Computed values

We ran DD-RSH-CAM on Te substituting for Sb in Al8SbAs7 [F-43m, cubic] (alloy with ordered site occupancies) (remark: this method missed its lab check) and found that its highest thermodynamically stable charge state is 1 e and its lowest stable net charge is 0.00 e.
When Li substituting for Pb in orthorhombic PbZrO3 (lattice site 4g, 4 bonds to O averaging 2.50 Å) is calculated with r²SCAN with HSE06 band edges (remark: a further charge may be stable; this method missed its lab check), the highest thermodynamically stable charge state is 1 e and the lowest stable net charge is -1 e.
When Gd on C's site in Si2CN4 [Aea2] is calculated with HSE06 (remark: a further charge may be stable; not checked against measurements), the highest thermodynamically stable charge state is 3 e and the lowest stable net charge is -1 e.
We ran r²SCAN+rVV10 with HSE06 band edges on Zr substituting for Mg in MgZnSe2 [P-4m2, tetragonal] (alloy with ordered site occupancies) and found that its highest thermodynamically stable charge state is 2 e and its lowest stable net charge is 0.00 e.
We ran r²SCAN with HSE06 band edges on interstitial K in B-Nb2O5 [C2/c, monoclinic] (remark: a lower state may be missing; a further charge may be stable) and found that its highest thermodynamically stable charge state is 1 e and its lowest stable net charge is 0.00 e.
When Ni substituting for Mo in 2H-MoSe2 is calculated with DD-RSH-CAM (remark: this method missed its lab check), the highest thermodynamically stable charge state is 0.00 e and the lowest stable net charge is -2 e.
When interstitial Cr in MgO is calculated with DD-RSH-CAM (remark: a lower state may be missing; a charge may not be stable; the carriers may be the host's own; the guest may have taken a host atom's site; this method missed its lab check), the highest thermodynamically stable charge state is 4 e.
We ran HSE06 on Li substituting for Ga in corundum-type Ga2O3 (remark: a charge may not be stable; a further charge may be stable) and found that its highest thermodynamically stable charge state is 3 e.
When Br substituting for O in tetragonal BaTiO3 [P4mm, tetragonal] (Wyckoff 1b site, 2-fold coordinated by Ti, mean neighbour distance 2.05 Å) is calculated with DD-RSH-CAM (remark: the perfect host is probably unstable at 0 K; a further charge may be stable; this method missed its lab check), the highest thermodynamically stable charge state is 1 e and the lowest stable net charge is 0.00 e.
We ran HSE06 on Na substituting for Ga in Ga3AlP4 [P-43m, cubic] (alloy with ordered site occupancies) and found that its highest thermodynamically stable charge state is 0.00 e and its lowest stable net charge is -2 e.
We ran r²SCAN with HSE06 band edges on As substituting for Al in InAlP2 [P-4m2, tetragonal] and found that its highest thermodynamically stable charge state is 2 e and its lowest stable net charge is -1 e.
When interstitial Mg in InAl3P4 [P-43m] (an ordered alloy) is calculated with r²SCAN with HSE06 band edges (remark: a lower state may be missing; a further charge may be stable), the highest thermodynamically stable charge state is 2 e.
We ran HSE06 on As substituting for Te in BiSbTe3 [P2/m, monoclinic] (ordered alloy, Wyckoff 2n, coordinated by 1 Sb and 2 Bi at an average distance of 3.04 Å) (remark: this method missed its lab check) and found that its highest thermodynamically stable charge state is 0.00 e and its lowest stable net charge is -1 e.
We ran DD-RSH-CAM on Ce substituting for Ge in GeSi3 [P-4m2, tetragonal] (alloy with ordered site occupancies) (remark: this method missed its lab check) and found that its highest thermodynamically stable charge state is 1 e and its lowest stable net charge is -1 e.
When interstitial Ar in GaAl3P4 [P-43m, cubic] (alloy with ordered site occupancies) is calculated with HSE06 (remark: the carriers may be the host's own; a lower state may be missing; this method missed its lab check), the highest thermodynamically stable charge state is 2 e and the lowest stable net charge is 0.00 e.
When Ce substituting for Al in CuAu-I GaAlAs2 (alloy with ordered site occupancies) is calculated with r²SCAN with HSE06 band edges (remark: not checked against measurements), the highest thermodynamically stable charge state is 1 e and the lowest stable net charge is 0.00 e.
When C substituting for Sb in stibnite (Sb2S3) (Wyckoff position 4c, coordinated by 5 S at an average distance of 2.70 Å) is calculated with r²SCAN+rVV10 with HSE06 band edges (remark: this method missed its lab check), the highest thermodynamically stable charge state is 1 e and the lowest stable net charge is -1 e.
We ran HSE06 on Pd substituting for Sr in cubic SrTiO3 and found that its highest thermodynamically stable charge state is 2 e and its lowest stable net charge is -2 e.
When Re on Cd's site in Mg3CdTe4 [P-43m] (an ordered alloy) is calculated with HSE06, the highest thermodynamically stable charge state is 2 e and the lowest stable net charge is 0.00 e.
When interstitial O in ZnSe is calculated with DD-RSH-CAM (remark: a lower state may be missing; this method missed its lab check), the highest thermodynamically stable charge state is 1 e.
We ran DD-RSH-CAM on Ni on Ga's site in GaAlSb2 [P-4m2] (an ordered alloy) (remark: a further charge may be stable; this method missed its lab check) and found that its highest thermodynamically stable charge state is 0.00 e and its lowest stable net charge is -1 e.
We ran DD-RSH-CAM on Sc substituting for Ta in Aurivillius-phase SrBi2Ta2O9 [Cmc2_1, orthorhombic] and found that its highest thermodynamically stable charge state is 2 e and its lowest stable net charge is -2 e.
When interstitial Fe in WO3 [P21/c] is calculated with DD-RSH-CAM (remark: a lower state may be missing; a further charge may be stable; a charge may not be stable; this method missed its lab check), the highest thermodynamically stable charge state is 6 e and the lowest stable net charge is 0.00 e.
We ran HSE06 on Sn substituting for Ti in rutile TiO2 (remark: a charge may not be stable; a further charge may be stable) and found that its highest thermodynamically stable charge state is 1 e.